Simulation summary

rhombohedral W₃Mo₃Co₇ in R3m, on the lattice of Nb3Mo3Co7 by DFT (r2SCAN) → near-Fermi-level density of states (DOS, window half-width ≈ 0.4 eV) 1.037 states/eV per atom, spin polarisation of the electronic states near the Fermi level -22.67 %, largest atomic spin magnetic moment 1.884 Bohr magnetons
trigonal GaSbBN₃ in P3m1, on the lattice of GaAlBN3 by r2SCAN+rVV10 → near-Fermi-level density of states (DOS, window half-width ≈ 0.4 eV) 0.104 states/eV per atom
orthorhombic NbW₃S₈ in Pmm2 by PBE+D3(BJ) → near-Fermi-level density of states (DOS, window half-width ≈ 0.4 eV) 0.229 states/eV per atom
cubic Cu₃Si₄O₁₂ in Im3̄ by DFT (r2SCAN) → near-Fermi-level density of states (DOS, window half-width ≈ 0.4 eV) 0.239 states/eV per atom, spin polarisation of the electronic states near the Fermi level 84.56 %, largest atomic spin magnetic moment 0.240 Bohr magnetons
orthorhombic MnFe₂Pt₂Ni₇ in Pmmm, on the lattice of MnFe2Co2Ni7 by DFT (LDA) → near-Fermi-level density of states (DOS, window half-width ≈ 0.4 eV) 0.947 states/eV per atom, spin polarisation of the electronic states near the Fermi level -26.16 %, largest atomic spin magnetic moment 3.049 Bohr magnetons
Pt4SSe4Te3 in P3m1, +1.5% biaxial strain in the (0001) plane, other dimensions held by DFT-PBE (remark: doubtful: the average over energy may be far from the value at the Fermi level itself, and can even change the other way) → near-Fermi-level density of states (DOS, window half-width ≈ 0.4 eV) 0.316 states/eV per atom
rhombohedral Ce₂Zn₁₇ in R3̄m by DFT-PBE (remark: doubtful) → near-Fermi-level density of states (DOS, window half-width ≈ 0.4 eV) 0.838 states/eV per atom, spin polarisation of the electronic states near the Fermi level 49.86 %
orthorhombic TiCo₂NiSi₂ in Pmc2₁ by DFT-PBEsol → near-Fermi-level density of states (DOS, window half-width ≈ 0.4 eV) 0.682 states/eV per atom